First-principles data

crystal	system	functional	remark	precursor-state adsorption energy before reaction (negative = bound) [eV]	E$_{rxn}$ (separated products vs. separated reactants) [eV]	ΔE$_{rxn}$ from the separated reactants to the separated products, at the most favourable site found [eV]	reaction energy excluding product desorption (separated reactants to adsorbed products) [eV]	product desorption energy [eV]
α-cristobalite SiO$_{2}$(101) terminated by 4.9 non-geminal single silanol groups per nm²	reaction O-Ni(acac)* + HCOOH → O-Ni(O2CH)* + Hacac (co-reactant's ligand exchange; following O-H* + Ni(acac)2 → O-Ni(acac)* + Hacac; the grafted Ni is bonded to one O and one OH of the surface), 1.63 nm² cell	r2SCAN+rVV10	not checked against measurements	-1.31	0.76	0.52	-0.43	1.19